Calculated properties

According to r2SCAN+rVV10, C12H12N2O3 [P-1] has a ⟨V_Bader⟩(C) of 9.6 Å³, a ⟨V_Bader⟩(H) of 5.8 Å³, a ⟨V_Bader⟩(O) of 16.6 Å³ and a ⟨V_Bader⟩(N) of 10.3 Å³.
At the r2SCAN level, Sn6V6Y [No. 191] shows a calculated energy gap of 0.0 eV.
According to r2SCAN+rVV10, SnBaSiSe4 [No. 11] has an electron effective mass m* of 0.45 m_0.
According to HSE06, RbNdSi(CN2)4 [I-4] (remark: 4f levels left out) has a calculated energy gap of 5.5 eV.
According to r2SCAN, IrPdAl4 [C2/m] has an ωp of 4.21 eV, an rms band velocity at the Fermi level of 7.13 ×10⁵ m/s, a λ × ρ0 of 20.6 ×10⁻¹⁶ Ω m², an ωp,min of 3.39 eV, a max. plasma freq. of 5.22 eV and a resistivity scaling figure of merit ρλ for the best axis of 14.6 ×10⁻¹⁶ Ω m².
According to r2SCAN, GaCu2Pd5 [No. 55] has a CIE 1976 lightness of 81, a CIELAB a* of 1, a CIELAB b* of 4 and a chroma C* of 4.
At the r2SCAN+rVV10 level, C7H8O [No. 4] shows an energy offset between the first and second valence bands of 0.00 eV.
According to r2SCAN, AlRu2La2 [No. 71] has a 5d-projected electron count per La site in the occupied bands of 2.1, an occupied La 5d band center relative to the Fermi level of -2.16 eV, a 4f-projected electron count per La site in the occupied bands of 0.2, an occupied La 4f band center relative to the Fermi level of -1.53 eV, a 4d-projected electron count per Ru site in the occupied bands of 7.5 and an occupied Ru 4d band center relative to the Fermi level of -1.83 eV.